Crystal	Space group	Case	experiment	Functional	Remark	Result
Fe2Pt3Co3	P4mm	+0.8% biaxial strain in the (001) plane	-	PBEsol	-	out-of-plane strain ε$_⊥$ for the (001) orientation -0.995 %
LiAc$_4$HgGe$_2$	R$\bar{3}$m	+1% [0001] uniaxial strain	-	PET-MAD-S 1.6 (machine-learned potential)	-	strain energy per atom 0.566 meV/atom; σ (uniaxial, tension positive) 0.456 GPa
Ge$_7$Si$_5$	Cm	+4.5% [001]/[010] shear strain	-	mBJ	-	calculated E$_g$ 0.64 eV
Mo$_3$SnS$_8$	Imm2	+2.25% (010) biaxial strain	-	PBE+D3(BJ)	-	density of states N(E) averaged over approximately E$_F$ ± 0.4 eV 0.224 states/eV per atom; strain energy per atom 12.31 meV/atom; mean in-plane stress (negative in compression) 4.557 GPa
SnGe$_{15}$	P3m1	-	-	PBEsol	-	formation energy per atom 0.03 eV atom⁻¹
Al$_2$SbAs	P$\bar{4}$m2	-	-	PBE	-	C$_{13}$ 41.35 GPa; C$_{33}$ 88.11 GPa; C$_{44}$ 42.08 GPa
Cd$_3$SeTe$_2$	P$\bar{3}$m1	at 3 GPa	-	PBE	-	mean atomic volume 25.8 Å3/atom
Cs$_2$PtBr$_6$	Fm$\bar{3}$m	-	-	GLLB-SC	doubtful	hole eff. mass (directional harmonic avg.) 1.924 m₀
MgCdZnTe$_3$	P3m1	-	-	SevenNet-l3i5 (machine-learned potential)	without LO-TO splitting	highest-frequency Γ mode without LO–TO splitting 243 cm-1
CsCl-type PdLi	Pm$\bar{3}$m	+1% (001) biaxial strain	-	PET-OMAD-S (machine-learned potential)	-	strain energy per atom 0.715 meV/atom; mean in-plane stress (negative in compression) 0.907 GPa
CoCl$_2$	I$\bar{4}$2d	-	CoCl2 (rhombohedral, R-3m): ordered moment = 3.1 μB (for Co, neutron diffraction)	r²SCAN	not the ground state	maximum atom-resolved spin moment 2.594 Bohr magnetons
MgAl$_2$	Fd$\bar{3}$m	-	-	PET-OMAD-S (machine-learned potential)	-	formation energy per atom 0.01 eV atom⁻¹
LaCu	Pm$\bar{3}$m	-	-	PBEsol	-	formation energy per atom -0.07 eV atom⁻¹
PdWS4	Imma	-	-	PET-OMat-S (machine-learned potential)	without LO-TO splitting	highest-frequency Γ mode without LO–TO splitting 355 cm-1
CoAl	C2/m	-2% (010) biaxial strain	-	PBE	-	longest Co–neighbour distance in the first coordination sphere 2.978 Å; out-of-plane strain ε$_⊥$ for the (010) orientation 1.439 %
rorisite (CaFCl)	P4/nmm	-	-	LDA	doubtful	hole eff. mass (directional harmonic avg.) 5.646 m₀